DFT results

Formula  Symmetry  Functional  Formation energy referenced to the I4/mcm phases of NaAlPo2 and NaAlTe2 [meV atom⁻¹]
Al1 Na1 Po1 Te1  No. 46  SCAN+rVV10  3.785